Task: estimate the r²SCAN result for an O atom (of a hydroxyl; neighbours Ga at 1.91 Å (which has 4 O), In at 2.24 Å (5 O), Zn at 2.33 Å (5 O); H at 0.973 Å; 0.97 Å from the defect) at interstitial H (charge -1; as a hydroxyl; nearest metals Ga at 2.5 Å, Zn at 2.6 Å, Ga at 2.6 Å, In at 2.8 Å and Ga at 3.0 Å) in InGaZnO4 quenched into the amorphous state at 270 K ps⁻¹ (remark: such values missed their lab check; a learned potential made the glass; metals trap two of the electrons, and in HSE06 such forms are almost never as stable as charge +1; includes a lasting rearrangement of the glass).
Answer: quadrupole coupling C_Q of ¹⁷O -6.16 MHz and field-gradient asymmetry η 0.31